When ordered Hf1.5Zr1.5Pt2Ni in P-1 (superlattice, 2/2 stacking) is calculated with DFT (r2SCAN), the average distance from Zr to its 7 nearest neighbors is 2.797 angstrom.